Simulation summary

Crystal, Space group, System, Functional, Remark, Surface energy γ [J/m2]
LiAl2VN4 (110) surface, "I-42m, no. 121", -, r2SCAN, -, 1.67
Pt3CuAg5 (001) surface, "Cmcm, no. 63", -, r2SCAN+rVV10, -, 1.40
Li3Sr2Bi (02-21) surface, "R-3m, no. 166", -, r2SCAN+rVV10, -, 0.49
CaF2-type CoSi2 (111) surface, -, no spin, r2SCAN, -, 1.67
CaPbS2 (100) surface, "Fd-3m, no. 227", -, r2SCAN+rVV10, -, 0.49
VO2F (10-1) surface, "C2/c, no. 15", -, r2SCAN+U+rVV10, -, 0.27
BaGdO2F (140) surface, "Imma, no. 74", -, r2SCAN, -, 0.82
Ta2MoTe2S4, R-3m, (0001) surface, r2SCAN+rVV10, -, 0.19
ZnIn2Se2S2 (110) surface, "F-43m, no. 216", -, r2SCAN, -, 0.47
YAg3Si2O7 (0001) surface, "P63/m, no. 176", -, r2SCAN, perhaps lowered by a distortion, 1.11
Lu5CdSc5SiO18 (010) surface, "P1, no. 1", -, r2SCAN, -, 1.33
NaZnP (0001) surface, "P63/mmc, no. 194", -, r2SCAN, -, 0.50
FeAl3Sb4, P-4m2, (203) surface, r2SCAN, may be polar, 0.66
NaBiS2 (103) surface, "I41/amd, no. 141", -, r2SCAN, -, 0.34
BaBi2O4 (31-2) surface, "C2/c, no. 15", -, r2SCAN+U, -, 0.25
InAsS4 (001) surface, "I-4, no. 82", -, r2SCAN+rVV10, -, 0.41